DFT results

DFT-PBEsol run on KTaO3 in R-3 finished: bulk modulus = 80 GPa [experiment: KTaO3 (Pm-3m): bulk modulus 230 GPa]
DFT-r2SCAN run on marcasite-type FeSe2 in Pnnm, at 4 GPa finished: bulk modulus = 145 GPa [experiment: FeSe2 (marcasite type (ferroselite), Pnnm): bulk modulus 121.6 GPa (single crystal, 298 K, second-order Birch-Murnaghan fit to 46 GPa, X-ray diffraction under pressure)]